{"formula": "amorphous 2:1:2 indium-gallium-zinc oxide", "case": "In atom (bonded to 5 O; 3.92 Å from the defect) at an O vacancy holding one H (charge -1; as H on metal; the missing O was bonded to 3 In; nearest metals In at 2.1 Å, In at 2.1 Å, In at 2.2 Å, Ga at 3.3 Å and In at 3.3 Å)", "xc": "DFT-r2SCAN", "remark": "not checked against measurements; a learned potential made the glass; metals trap two of the electrons, and in HSE06 such forms are almost never as stable as charge +1; without the cell's charged background, about 0.2 eV higher per unit of positive charge; with the core hole its sign may differ", "initial-state ΔBE(In 1s) vs. the In mean in the defect-free film [eV]": 0.17, "ΔEB(In 1s, initial state) with respect to the same site in the defect-free cell [eV]": -0.04}
{"formula": "amorphous InGaZnO4 (cooled at 270 K/ps)", "case": "In atom (bonded to 6 O; 3.79 Å from the defect) at an O vacancy (charge +2; the missing O was bonded to 1 In and 3 Zn; nearest metals Zn at 1.9 Å, Zn at 2.1 Å, In at 2.6 Å, Zn at 2.9 Å and Ga at 3.3 Å)", "xc": "DFT-r2SCAN", "remark": "not checked against measurements; a learned potential made the glass; includes a lasting rearrangement of the glass; without the cell's charged background, about 0.2 eV higher per unit of positive charge; with the core hole its sign may differ", "initial-state ΔBE(In 1s) vs. the In mean in the defect-free film [eV]": -0.06, "ΔEB(In 1s, initial state) with respect to the same site in the defect-free cell [eV]": 0.27}
{"formula": "In-Ga-O in the amorphous phase (In:Ga at. ratio 1:1)", "case": "In atom (bonded to 5 O; 3.39 Å from the defect) at an O vacancy holding one H (charge +1; as H on metal; the missing O was bonded to 2 In and 2 Ga; nearest metals In at 2.2 Å, Ga at 2.4 Å, Ga at 2.4 Å, In at 2.8 Å and Ga at 3.4 Å)", "xc": "DFT-r2SCAN", "remark": "not checked against measurements; a learned potential made the glass; without the cell's charged background, about 0.2 eV higher per unit of positive charge; with the core hole its sign may differ", "initial-state ΔBE(In 1s) vs. the In mean in the defect-free film [eV]": 0.03, "ΔEB(In 1s, initial state) with respect to the same site in the defect-free cell [eV]": -0.12}
{"formula": "amorphous 5:1:6 indium-gallium-zinc oxide", "case": "In atom (bonded to 5 O; 2.82 Å from the defect) at interstitial H (charge -1; as H on metal; nearest metals Zn at 1.7 Å, In at 2.0 Å, In at 2.8 Å, In at 3.0 Å and Zn at 3.1 Å)", "xc": "DFT-r2SCAN", "remark": "not checked against measurements; a learned potential made the glass; usually not the lowest form at this charge; without the cell's charged background, about 0.2 eV higher per unit of positive charge; with the core hole its sign may differ", "initial-state ΔBE(In 1s) vs. the In mean in the defect-free film [eV]": -0.11, "ΔEB(In 1s, initial state) with respect to the same site in the defect-free cell [eV]": 0.04}
{"formula": "amorphous 2:1:1 indium-gallium-zinc oxide", "case": "In atom (bonded to 6 O; 2.63 Å from the defect) at interstitial H (charge -1; as H on metal; nearest metals In at 1.8 Å, Ga at 2.4 Å, In at 2.6 Å, In at 3.2 Å and Zn at 3.4 Å)", "xc": "DFT-r2SCAN", "remark": "not checked against measurements; a learned potential made the glass; usually not the lowest form at this charge; includes a lasting rearrangement of the glass; without the cell's charged background, about 0.2 eV higher per unit of positive charge; with the core hole its sign may differ", "initial-state ΔBE(In 1s) vs. the In mean in the defect-free film [eV]": 0.00, "ΔEB(In 1s, initial state) with respect to the same site in the defect-free cell [eV]": 0.48}
{"formula": "amorphous 5:1:3 indium-gallium-zinc oxide", "case": "In atom (bonded to 5 O; 3.99 Å from the defect) at an O vacancy holding one H (charge +1; as H on metal; the missing O was bonded to 2 In, 1 Ga and 1 Zn; nearest metals In at 2.0 Å, In at 2.2 Å, Zn at 2.5 Å, Ga at 2.8 Å and Zn at 3.6 Å)", "xc": "DFT-r2SCAN", "remark": "not checked against measurements; a learned potential made the glass; the structure isn't a minimum in HSE06; without the cell's charged background, about 0.2 eV higher per unit of positive charge; with the core hole its sign may differ", "initial-state ΔBE(In 1s) vs. the In mean in the defect-free film [eV]": 0.29, "ΔEB(In 1s, initial state) with respect to the same site in the defect-free cell [eV]": 0.11}
{"formula": "amorphous In-Ga-Zn oxide (In:Ga:Zn = 2:1:3)", "case": "In atom (bonded to 5 O; to 6 O without the defect; 3.71 Å from the defect) at an O vacancy holding one H (charge +1; as H on metal; the missing O was bonded to 1 In and 2 Zn; nearest metals Zn at 2.0 Å, Zn at 2.2 Å, In at 2.5 Å, Zn at 3.0 Å and In at 3.1 Å)", "xc": "DFT-r2SCAN", "remark": "not checked against measurements; a learned potential made the glass; without the cell's charged background, about 0.2 eV higher per unit of positive charge; with the core hole its sign may differ", "initial-state ΔBE(In 1s) vs. the In mean in the defect-free film [eV]": 0.14, "ΔEB(In 1s, initial state) with respect to the same site in the defect-free cell [eV]": 0.32}
{"formula": "amorphous 10:1:1 indium-gallium-zinc oxide", "case": "In atom (bonded to 4 O; 3.11 Å from the defect) at an O vacancy (charge +2; the missing O was bonded to 3 In; nearest metals In at 2.3 Å, In at 2.3 Å, In at 2.5 Å, In at 3.1 Å and In at 3.2 Å)", "xc": "DFT-r2SCAN", "remark": "not checked against measurements; a learned potential made the glass; without the cell's charged background, about 0.2 eV higher per unit of positive charge; with the core hole its sign may differ", "initial-state ΔBE(In 1s) vs. the In mean in the defect-free film [eV]": 0.51, "ΔEB(In 1s, initial state) with respect to the same site in the defect-free cell [eV]": -0.12}